Simulation summary

Within HSE06 + Boltzmann transport with a constant mean free path, Sc2Ir5SiB2 (space group P4/mbm) (r2SCAN structure) (remark: not checked against measurements) is found to have a transverse Lorentz-force magnetoresistance Δρ/ρ (mean over three axes, B × MFP = 100 T nm) of 1.9 %, a transverse Lorentz-force magnetoresistance Δρ/ρ (mean over three axes, B × MFP = 1000 T nm) of 39 %, a relative resistivity change from orbital motion in a longitudinal magnetic field, averaged over three axes at Bℓ = 100 T nm of 1.7 % and a relative resistivity change from orbital motion in a longitudinal magnetic field, averaged over three axes at Bℓ = 1000 T nm of 32 %. Within LAK + Boltzmann transport with a constant mean free path, rhombohedral YIr3 intermetallic (space group R-3m) (r2SCAN structure) (remark: not checked against measurements) is found to have a transverse Lorentz-force magnetoresistance Δρ/ρ (mean over three axes, B × MFP = 100 T nm) of 3.2 %, a transverse Lorentz-force magnetoresistance Δρ/ρ (mean over three axes, B × MFP = 1000 T nm) of 70 %, a relative resistivity change from orbital motion in a longitudinal magnetic field, averaged over three axes at Bℓ = 100 T nm of 1.6 % and a relative resistivity change from orbital motion in a longitudinal magnetic field, averaged over three axes at Bℓ = 1000 T nm of 24 %.